DFT results

monoclinic TaMo3N4 [P2/m, #10] by DFT-LDA -> average DOS within approximately ±0.2 eV of the Fermi level 0.481 states/eV per atom
trigonal HfCrC [P3m1, #156], same cell size and shape as HfMoC by DFT-LDA -> average DOS within approximately ±0.2 eV of the Fermi level 1.031 states/eV per atom, average band velocity magnitude at E_F 1.692 10⁵ m/s, near-E_F spin polarization -24.92 %, maximum local spin moment 0.636 μB
monoclinic Ti2ZrMoSi4 [Pm, #6], -3% [001] uniaxial strain, lateral dimensions fixed by WC -> average DOS within approximately ±0.2 eV of the Fermi level 0.566 states/eV per atom
tetragonal LaIrSi3 [I4mm, #107] by DFT-LDA -> average DOS within approximately ±0.2 eV of the Fermi level 0.325 states/eV per atom
trigonal TaWS2Se2 [P3m1, #156], +0.75% (0001) biaxial strain by r2SCAN+rVV10 (remark: doubtful: the average over energy may be far from the value at the Fermi level itself, and can even change the other way) -> average DOS within approximately ±0.2 eV of the Fermi level 0.421 states/eV per atom
hexagonal Na2NF [P-6m2, #187], at 5 GPa by DFT (PBEsol) -> average DOS within approximately ±0.2 eV of the Fermi level 0.253 states/eV per atom
tetragonal Fe3Co2 [I4/mmm, #139], +2.25% (001) biaxial strain by DFT (PBE) (remark: doubtful) -> average DOS within approximately ±0.2 eV of the Fermi level 1.504 states/eV per atom, near-E_F spin polarization -33.67 %, maximum local spin moment 2.576 μB
hexagonal ScBN2 [P-6m2, #187] by rev-vdW-DF2 (remark: doubtful) -> average DOS within approximately ±0.2 eV of the Fermi level 0.227 states/eV per atom
InSn [Cmme] by r2SCAN meta-GGA -> average DOS within approximately ±0.2 eV of the Fermi level 0.454 states/eV per atom, average band velocity magnitude at E_F 10.74 10⁵ m/s
hcp Au, +0.8% (11-20) biaxial strain by r2SCAN meta-GGA (remark: doubtful) -> average DOS within approximately ±0.2 eV of the Fermi level 0.287 states/eV per atom
CrCoNi2B4 [Pm] by DFT (PBE) -> average DOS within approximately ±0.2 eV of the Fermi level 0.514 states/eV per atom
hexagonal Pt6GeSi2 [P-6, #174] by SCAN -> average DOS within approximately ±0.2 eV of the Fermi level 0.189 states/eV per atom